Calculated properties

* bare W(110) versus amorphous Si₃N₄ with surface densities of 4.3 nm⁻² NH₂ and 4.3 nm⁻² NH, initial uptake of tetrakis(tert-butoxo)hafnium after the inhibitor 3-hexyne (100 Pa; a full layer wherever it stays), P_prec = 10 Pa: transition-state theory on r2SCAN+rVV10 (no better than guessing on published processes) (remark: this method missed its lab check on sticking probabilities; first steps on ideal surfaces, not a film's selectivity; one patch of a glass that a learned potential made; the slab has a lower form; this approach missed its lab check on selectivity; uptake on W(110) is rough) log10(R_W(110)/R_Si₃N₄) for uptake at 150 °C -32.4, log10(R_W(110)/R_Si₃N₄) for uptake at 250 °C -27.0, log10(R_W(110)/R_Si₃N₄) for uptake at 350 °C -22.8